{"formula": "PdNi2AsTe", "sg": "P21/m", "xc": "r2SCAN", "calculated band-gap energy [eV]": 0.0}
{"formula": "tetragonal Mn2LaBaS5", "sg": "P4/mmm", "case": "under biaxial strain of -1.5% in the (001) plane", "xc": "r2SCAN", "calculated band-gap energy [eV]": 0.0}
{"formula": "trigonal AlB5N6", "sg": "P3m1", "case": "under biaxial strain of -1.2% in the (10-10) plane", "xc": "PBE0@PBE", "calculated band-gap energy [eV]": 5.5}
{"formula": "YMnCuAs2", "sg": "I-4m2", "xc": "r2SCAN", "remark": "not the ground state; doubtful: it relaxed to a cell whose proportions differ from the given one's by over 8%", "calculated band-gap energy [eV]": 0.0}
{"formula": "tetragonal TiGa2InP4", "sg": "P-42m", "case": "lattice parameters set to InGa2AlP4 values", "xc": "PBEsol", "calculated band-gap energy [eV]": 0.0}
{"formula": "orthorhombic ZrW3S6Te2", "sg": "Imm2", "case": "uniaxial [001] strain of -2%", "xc": "optB88-vdW", "calculated band-gap energy [eV]": 0.0}
{"formula": "rhombohedral B5Al2As3Sb4", "sg": "R3m", "xc": "HSE06", "calculated band-gap energy [eV]": 0.0}
{"formula": "ferroelectric lithium metatantalate", "sg": "R3c", "case": "uniaxial [1-100] strain of +2%", "xc": "HSE06", "calculated band-gap energy [eV]": 5.2, "experiment": "unstrained LiTaO3 (R3c): band gap 4.7 eV"}